Calculated properties

According to r²SCAN+rVV10, GeSiN2S [Cc, #9] has a net magnetic moment μ of 0.0 μB per atom. At the r²SCAN with spin-orbit coupling, self-consistent level, NbFe2B4 [Immm] shows a MCA constant K from self-consistent r2SCAN calculations of 0.50 MJ/m³ and a MAE per magnetic atom (r2SCAN, self-consistent) of 0.094 meV. At the r²SCAN+rVV10 level, InSnSiN3 [P6_3, #173] shows a formation energy of -0.4 eV/atom. At the DFT-HSE06 level, Ga3As2P [Imm2, #44] shows a net magnetic moment μ of 0.0 μB per atom. According to r²SCAN+rVV10, AuP2 [C2/c, #15] has a mass density of 7.81 g/cm³, an atomization energy per atom of 3.71 eV/atom and a DOS(EF) of 0.388 per eV per atom. According to DFT-r2SCAN, CaMg5Bi3 [P2/m, #10] has an average volume per atom of 28 Å³ per atom. According to DFT-r2SCAN, the (0001) double hexagonal close-packed iron monohydride surface has a surface energy σ of 1.4 J m-2. According to HSE06, on r²SCAN's cells, rhodium(III) oxide [Immm, #71] has a dE_g/dP (HSE06) of 25.2 meV per GPa and a derivative of the HSE06 energy gap with respect to ln V of -4.85 eV.